With DD-RSH-CAM, we obtain for CO2 (Pa-3) (at 2 GPa) a calculated E_gap of 12.47 eV.

With hybrid DFT (HSE06), we obtain for gamma-TiCu (under +1.5% shear between [001] and [100]) a calculated E_gap of 0.00 eV.